Mo 4-atom cluster supported on TiN(111) with a complete NH layer occupying the next layer of N sites, lowest total energy among the structures sampled, no cluster-surface reaction
functional: GGA-PBEsol
remark: the same calculation in r2SCAN+rVV10 missed its lab check; rests on an intact structure that is metastable against reacting with the surface; an idealized termination
binding energy per atom relative to isolated adatoms (positive = bound): 0.77 eV
energy to remove one atom from the cluster as an isolated adatom: 2.04 eV
ΔE per atom relative to bulk metal: 2.19 eV
energy released per atom on forming the adsorbed cluster from free gas-phase atoms (positive if exothermic): 4.93 eV
splitting energy into 2-atom + 2-atom adsorbed clusters: 2.61 eV

adsorbed gold cluster of 2 atoms on clean GaN(10-10), lowest total energy among the structures sampled, no cluster-surface reaction
functional: HSE06+D3(BJ)//r²SCAN+rVV10
remark: the same calculation in r2SCAN+rVV10 missed its lab check
binding energy per atom relative to isolated adatoms (positive = bound): 0.64 eV
energy to remove one atom from the cluster as an isolated adatom: 1.27 eV
energy released per atom on forming the adsorbed cluster from free gas-phase atoms (positive if exothermic): 2.64 eV

adsorbed nickel cluster of 5 atoms on clean MgO(100), lowest total energy among the structures sampled, no cluster-surface reaction
functional: r²SCAN+rVV10
remark: this method missed its lab check
binding energy per atom relative to isolated adatoms (positive = bound): 1.44 eV
energy to remove one atom from the cluster as an isolated adatom: 2.26 eV
ΔE per atom relative to bulk metal: 1.88 eV
energy released per atom on forming the adsorbed cluster from free gas-phase atoms (positive if exothermic): 2.97 eV
splitting energy into 3-atom + 2-atom adsorbed clusters: 2.41 eV

a 3-atom Al cluster on bare monoclinic HfO2(-111), lowest form found, unreacted with the surface
functional: r²SCAN+rVV10
remark: this method missed its lab check; rests on an intact structure that is metastable against reacting with the surface
binding energy per atom relative to isolated adatoms (positive = bound): 0.32 eV
energy to remove one atom from the cluster as an isolated adatom: 0.74 eV